At the r2SCAN on HSE06 geometries level, Zn on Al's site next to Zr on Al's site in alpha-Al2O3 (R-3c) (charge -1, spin 1/2, about C1 symmetry, nucleus: Al with 6 O at 1.78 to 2.01 Å, 3.64 Å from the atom with the most spin) (remark: the isotropic part lacks core polarization) shows an isotropic ²⁷Al hyperfine coupling a of 28.4 MHz and an axial ²⁷Al hyperfine coupling b (A∥ = a + 2b) of 1.26 MHz.

According to r2SCAN on HSE06 geometries, Mo_Al in AlN (charge 0, spin 1/2, about Cs symmetry, nucleus: Al with 4 N at 1.87 to 1.89 Å, 3.19 Å from the atom with the most spin, mean of 2 alike) (remark: the ground state is unsure; the isotropic part lacks core polarization) has an isotropic ²⁷Al hyperfine coupling a of 11.4 MHz and an axial ²⁷Al hyperfine coupling b (A∥ = a + 2b) of 0.87 MHz.